Simulation summary

RPBE//rev-vdW-DF2 predicts that H transfer from adsorbed CpH to the Al-terminated Ni₂Al₃(10-11) surface to leave adsorbed Cp has an activation barrier from the adsorbed reactant of 0.73 eV and an energy of the transition state relative to the gas-phase reactant of -0.30 eV.
optB88-vdW//rev-vdW-DF2 gives the reaction Rh(acac)(cod)* + O* → Rh(cyclo[CH2CH2CHCHCH2CHCHCH])(acac)* + OH* on Rh(111) precovered with 7.6 O per nm² (1.57 nm² cell, acac: acetylacetonate, cod: 1,5-cyclooctadiene) (remark: the same calculation in rev-vdW-DF2 missed its lab check on clean surfaces' barriers; the layer rearranges into a higher form than its reference, and a lower one may exist; the layer has a lower arrangement that the search missed; the search may have missed a lower arrangement of the layer) an activation barrier from the separately adsorbed reactants of 1.91 eV.